Simulation summary

Crystal  Space group  System  Theory  Remark  Result
BaRuB  P4/nmm  -  r²SCAN+rVV10  -  unscreened plasma frequency 2.55 eV; rms band velocity at the Fermi level 3.42 ×10⁵ m/s; figure of merit ρ_0λ 26.8 ×10⁻¹⁶ Ω m²; ħω_p,min 0.18 eV; maximum Drude plasma frequency 3.12 eV; ρ × λ (best axis) 17.9 ×10⁻¹⁶ Ω m²
AsTe  P-3m1  p-type transport  r²SCAN + spin-orbit coupling  The undoped crystal's own electrons and holes change the coefficient by 10 μV/K or more up to 10¹⁹ per cm³ at 300 K, up to 10²⁰ at 600 K and up to 10²⁰ at 900 K, and the second set's often at heavier doping and lower temperature too. Those values, of which some even have their sign reversed, hang on the overlap, and on giving electrons and holes the same relaxation time. r2SCAN can close a real gap  thermopower at 300 K for a doping level of 1e+19 cm⁻³ -2 μV K⁻¹
TlFe2SnCl8  P1  -  HSE  -  calculated minimum direct band gap 2.14 eV; calculated E_g^SOC 2.11 eV
Cs5Au2OI  Immm  -  r²SCAN+rVV10  -  V_zz(Au) 1.72 ×10²¹ V/m²; quadrupole asymmetry parameter for gold 0.17; magnitude of e²qQ/h at the Au site 22.8 MHz; position of the highest-frequency peak in the gold NQR spectrum 11.4 MHz
BaMg2Zn  R3m  -  r²SCAN  -  V_zz(Ba) -7.83 ×10²¹ V/m²; quadrupole asymmetry parameter for barium 0.00; magnitude of e²qQ/h at the Ba site 44.7 MHz; position of the highest-frequency peak in the barium NQR spectrum 22.3 MHz; V_zz(Zn) 4.54 ×10²¹ V/m²; quadrupole asymmetry parameter for zinc 0.00
V2PdPt5  Pbam  -  r²SCAN  -  quadrupole asymmetry parameter for vanadium 0.47
Cu(O2)F2  C2/m  -  r²SCAN+rVV10  -  effective mass of holes in the a direction 5.3 m₀; m*_h,b 19 m₀
Cr2Te3  R-3  -  r²SCAN + spin-orbit coupling  -  MAE per unit volume 1.12 MJ/m³; E_MAE 0.44 meV per magnetic atom; μ₀H_K 5.0 T; magnetic hardness parameter κ 2.12; BH_max limit 63 kJ/m³
Ba2IrGa2  R-3m  -  r²SCAN+rVV10  -  occupation n_5p per Ba atom 6.0; band center ε_5p − E_F of occupied Ba states -14.13 eV; occupation n_5d per Ir atom 8.2; band center ε_5d − E_F of occupied Ir states -2.47 eV; occupation n_4s per Ga atom 1.3; band center ε_4s − E_F of occupied Ga states -6.42 eV
Tl2CrCl3F  Cmmm  -  r²SCAN+U+rVV10  -  CBM effective mass 0.36 m₀
rubidium ferrite  Pbca  -  r²SCAN + spin-orbit coupling  -  MAE per unit volume 0.0054 MJ/m³; E_MAE 0.0023 meV per magnetic atom
ScIrF6  R-3  -  r²SCAN  -  magnitude of e²qQ/h at the Ir site 14.3 MHz; position of the highest-frequency peak in the iridium NQR spectrum 7.15 MHz
CoPt2Zn  Pmmm  -  r²SCAN + spin-orbit coupling  -  Pt orbital moment for magnetization along the b axis 0.036 μB; Co orbital moment for magnetization along the c axis 0.049 μB; Pt orbital moment for magnetization along the c axis 0.040 μB
Y4Ru2Pt  R-3m  -  r²SCAN  -  V_zz(Pt) 0.99 ×10²¹ V/m²; quadrupole asymmetry parameter for platinum 0.00
La3Pd9PtB2  P-3m1  -  r²SCAN  -  V_zz(Pt) -30.5 ×10²¹ V/m²; quadrupole asymmetry parameter for platinum 0.00
MgNb2Ir2  P4/mbm  -  r²SCAN  -  V_zz(Ir) -3.25 ×10²¹ V/m²; quadrupole asymmetry parameter for iridium 0.48; magnitude of e²qQ/h at the Ir site 64.2 MHz; position of the highest-frequency peak in the iridium NQR spectrum 33.3 MHz